[DFT (PBEsol)] wurtzite GaN with Zn on 8.33% of the cation sites and Zr on 8.33% of the cation sites, stress-free, one quasi-random Ga40Zn4Zr4N48 cell, uniform polarization reversal through the layered hexagonal structure (remark: not checked against measurements): switching barrier = 342.2 meV per formula unit, energy of the reversed state relative to the start, with the dopants left in place = -0.1 meV per formula unit, spontaneous polarization (half the charge switched along c) = 126.4 μC/cm²
[HSE06 on r²SCAN+rVV10 geometries] wurtzite AlN doped with Hf (6.25% of cation sites), charge-compensated by cation vacancies (2.08% of cation sites), zero stress, single Al44Hf3N48 SQS, lowest-energy unconstrained switching path found, 48 f.u. reversed (remark: not checked against measurements): switching barrier = 77.0 meV per formula unit
[DFT-LDA] wurtzite AlN in which Zn replaces 18.8% of the cations and 6.25% of the N sites are left vacant for charge compensation, zero stress, single Al39Zn9N45 SQS, lowest-energy unconstrained switching path found, 48 f.u. reversed (remark: not checked against measurements): switching barrier = 77.9 meV per formula unit
[DFT-LDA] La-substituted wurtzite Al0.67Sc0.33N (4.17% cation-site substitution), zero stress, single Al30Sc16La2N48 SQS, lowest-energy unconstrained switching path found, 48 f.u. reversed (remark: not checked against measurements): switching barrier = 62.6 meV per formula unit
[DFT (r2SCAN)] polar orthorhombic (Pca21) ZrO2 with Ce on 6.25% of the cation sites, (111) film at -2% biaxial strain, one quasi-random Zr30Ce2O64 cell, uniform polarization reversal with the polar and spacer layers swapping roles (remark: not checked against measurements): switching barrier = 20.1 meV per formula unit, energy of the reversed state relative to the start, with the dopants left in place = 0.0 meV per formula unit, spontaneous polarization (half the charge switched along c) = 51.8 μC/cm²
[r²SCAN+rVV10] polar orthorhombic (Pca21) ZrO2 with Sb on 12.5% of the cation sites and compensating vacancies on 3.12% of the O sites, stress-free, one quasi-random Zr28Sb4O62 cell, uniform polarization reversal through the tetragonal structure (remark: not checked against measurements; probably an upper bound): switching barrier = 33.3 meV per formula unit
[DFT (r2SCAN)] Ca and Hf co-doped wurtzite AlN (25% and 25% of cation sites, respectively), zero stress, single Al24Ca12Hf12N48 SQS, lowest-energy unconstrained switching path found, 48 f.u. reversed (remark: not checked against measurements): switching barrier = 35.3 meV per formula unit
[r²SCAN+rVV10] polar orthorhombic (Pca21) Hf0.5Zr0.5O2 with Gd on 3.12% of the cation sites and Ta on 3.12% of the cation sites, stress-free, one quasi-random Hf15Zr15GdTaO64 cell, uniform polarization reversal with oxygen crossing the cation planes, through Pbcm (remark: not checked against measurements): switching barrier = 145.7 meV per formula unit, energy of the reversed state relative to the start, with the dopants left in place = 0.7 meV per formula unit, spontaneous polarization (half the charge switched along c) = 67.1 μC/cm²
[r²SCAN+rVV10] wurtzite AlN with Ca on 12.5% of the cation sites and Ti on 12.5% of the cation sites, stress-free, one quasi-random Al36Ca6Ti6N48 cell, lowest unconstrained path found for polarization reversal in 48 formula units (remark: not checked against measurements): switching barrier = 58.1 meV per formula unit
[HSE06 on r²SCAN+rVV10 geometries] Ti-doped polar orthorhombic HfO2 (Pca2₁) with Ti on 9.38% of cation sites, σ = 0, one Hf29Ti3O64 SQS supercell, coherent polarization reversal with polar/spacer layer exchange (remark: not checked against measurements; may be too low, as this method's own top may lie elsewhere): switching barrier = 15.3 meV per formula unit
[DFT (PBEsol)] polar orthorhombic (Pca21) HfO2 with Gd on 12.5% of the cation sites, Ti on 6.25% of the cation sites and compensating vacancies on 3.12% of the O sites, stress-free, one quasi-random Hf26Gd4Ti2O62 cell, lowest unconstrained path found for polarization reversal in 32 formula units (remark: not checked against measurements; the polar phase is strongly distorted): switching barrier = 52.0 meV per formula unit
[DFT (PBEsol)] polar Pca2₁ phase of Hf0.5Zr0.5O2 with 6.25 cat.% La and compensating vacancies on 1.56% of O sites, (001) layer, -1% biaxial strain, one quasi-random Hf15Zr15La2O63 structure, lowest polarization-inversion path found with no constraint on the path, 32 formula units (remark: not checked against measurements): switching barrier = 36.1 meV per formula unit
[DFT (r2SCAN)] o-Hf0.75Zr0.25O2 (Pca2₁, polar) with 1.56% of O sites vacant and uncompensated, zero stress, single Hf24Zr8O63 SQS, lowest-energy unconstrained switching path found, 32 f.u. reversed (remark: not checked against measurements; a path that begins at a vacancy wasn't tried): switching barrier = 63.1 meV per formula unit
[DFT-LDA] polar orthorhombic (Pca21) HfO2 with Ce on 6.25% of the cation sites, (111) film at +3% biaxial strain, one quasi-random Hf30Ce2O64 cell, uniform polarization reversal through the tetragonal structure (remark: not checked against measurements; the tetragonal structure is distorted): switching barrier = 33.2 meV per formula unit, energy of the reversed state relative to the start, with the dopants left in place = -6.3 meV per formula unit, spontaneous polarization (half the charge switched along c) = 45.6 μC/cm²
[DFT-LDA] Gd-substituted wurtzite GaN (8.33% cation-site substitution), (0001) layer, -3% biaxial strain, one quasi-random Ga44Gd4N48 structure, lowest polarization-inversion path found with no constraint on the path, 48 formula units (remark: not checked against measurements): switching barrier = 108.8 meV per formula unit
[r²SCAN+rVV10] Ca and Zr co-doped wurtzite GaN (25% and 25% of cation sites, respectively), zero stress, single Ga24Ca12Zr12N48 SQS, lowest-energy unconstrained switching path found, 48 f.u. reversed (remark: not checked against measurements): switching barrier = 40.1 meV per formula unit